DFT results

ordered MgS₀.₅Te₀.₅ (R3m, No. 160) by GGA-PBEsol -> lowest zone-center optical phonon frequency (negative if imaginary) 26.44 cm-1